DFT results

formula & symmetry & system & functional & result \\
\hline
In$_{2}$Ga$_{2}$Se$_{3}$Te & Cm, monoclinic & neutral tellurium vacancy, relative to the pure elements, supercell of 48 atoms & rVV10 & formation enthalpy 1.97 eV \\
Ti6RuFe & I4/mmm & (100) surface, 4.2 Å film & PBEsol & surface energy per unit area 2.05 J/m^2 \\
Ge$_{2}$O$_{3}$ & - & neutral germanium vacancy (3-fold site) in a sheet, periodic cell with 30 atoms & HSE06 & thickness between the outermost atoms 4.239 angstrom; avg. 1NN radial relaxation around the defect (+ outward, − inward) 0.151 angstrom; maximum host-atom displacement Δr$_{max}$ 1.294 angstrom \\
InAl$_{3}$P$_{2}$Sb$_{2}$ & Cmm2, orthorhombic & - & PBEsol & incompressibility 64 GPa \\